At the r²SCAN level, Hf2CO in R-3m, No. 166 shows a lattice parameter a of 3.245 Å and a unit-cell parameter c of 16.06 Å. According to SevenNet-l3i5 (machine-learned potential), Ta5NbHgSn in Pmm2, No. 25 has a cell volume per atom of 19 Å³/atom. At the PBE+D3(BJ) level, Sn2Ge3 in Cm (remark: doubtful: it includes the strain energy of another functional's geometry) shows a formation energy from the elements of 0.0 eV atom⁻¹. According to HSE06, O_N in WN2 in Fd-3m, No. 227 (1 of 16 replaced) (remark: doubtful) has a total magnetization of the cell of 1 μ_B.